Simulation summary

[r2SCAN+U] K3Li6BaMn2O8 (C2/c): bulk elastic modulus = 56 GPa